[r²SCAN+rVV10] Ta3NbNi2 (Fmm2): formation energy per atom = -0.23 eV per atom
[PBEsol] Ba₂Zn₃ (R3̄m, #166): in-plane ρλ product = 16.84 10⁻¹⁶ Ω m², product of resistivity and electron mean free path along the c direction = 31.58 10⁻¹⁶ Ω m², Poisson's ratio (Voigt–Reuss–Hill average) = 0.393, polycrystalline longitudinal sound velocity = 2.561 km/s, transverse sound velocity vt of the polycrystalline aggregate = 1.076 km/s, θD from the mean sound velocity = 114.7 K
[PBEsol+DMFT] Ti₄LiAg (P4/mmm, #123): maximum dynamically screened moment of a d shell in the paramagnetic state = 0.136 μ_B, max. d-shell μ_inst = 1.696 μ_B, quasiparticle mass renormalization = 1.168
[HSE12s] GeSi₅C₂ (R3m, #160): V/N = 14.9 Å3/atom